First-principles data

Compound, Space group, System, Method, Volume [Å³ per atom]
Pb₃SnHgS₅, No. 160, -, PET-OMat-S (machine-learned potential), 26
Co₆Mg₃Al₂Si, No. 71, at 3 GPa, HSEsol, 11
Cs₂ScI₅, No. 123, -1.5% uniaxial strain along [001], PET-OMat-S (machine-learned potential), 52
tetragonal CHN, I4mm, at 0.5 GPa, r²SCAN+D3(BJ), 12
Ba2CaO3, P-3m1, -, OFR2, 18
AuAg5Sn6, P-3m1, -, DFT (PBEsol), 22
Cu₂In, No. 139, -, r2SCAN meta-GGA, 15
TiMoTaO₆, No. 163, +3% uniaxial strain along [11-20], r2SCAN meta-GGA, 11